aluminum vacancy located in the (21-30) 180° domain wall of wurtzite-structure AlN, stepped IDB* (a kink each 2½ cells), propagating through movement of those kinks, net defect charge -3, one defect in each 123 Å² of wall | r²SCAN on r²SCAN+rVV10 geometries (remark: not checked against measurements; uncorrected for its images' field, which can attract the wall) | overall energy barrier for the domain wall to pass the defect, easier direction: 2.223 eV | overall DW propagation barrier across the defect site (harder direction): 2.255 eV